{"compound": "a-InGaZnO4 at a low density of 5.24 g/cm³", "system": "O atom (bonded to 2 In and 2 Zn; 3.52 Å from the defect) at an O vacancy (charge +2; the missing O was bonded to 1 In, 2 Ga and 1 Zn; nearest metals Ga at 1.9 Å, Ga at 2.0 Å, Zn at 2.1 Å, In at 2.5 Å and Zn at 3.7 Å)", "method": "r2SCAN", "remark": "not checked against measurements; a learned potential made the glass; includes a lasting rearrangement of the glass; without the cell's charged background, about 0.2 eV higher per unit of positive charge; with the core hole its sign may differ", "initial-state O 1s core-level binding energy shift relative to the O average in the defect-free film [eV]": 0.32, "O 1s binding energy shift in the initial-state approximation, relative to the same atom without the defect [eV]": 0.21}
{"compound": "amorphous In-Ga-Zn oxide (In:Ga:Zn = 2:2:1)", "system": "O atom (bonded to 3 In and 1 Zn; 3.29 Å from the defect) at interstitial H (charge -1; as a hydroxyl; nearest metals Ga at 2.4 Å, In at 2.6 Å, In at 2.6 Å, In at 2.6 Å and In at 2.9 Å)", "method": "r2SCAN", "remark": "not checked against measurements; a learned potential made the glass; it may ionize in a larger cell; metals trap two of the electrons, and in HSE06 such forms are almost never as stable as charge +1; without the cell's charged background, about 0.2 eV higher per unit of positive charge; with the core hole its sign may differ", "initial-state O 1s core-level binding energy shift relative to the O average in the defect-free film [eV]": -0.50, "O 1s binding energy shift in the initial-state approximation, relative to the same atom without the defect [eV]": -0.03}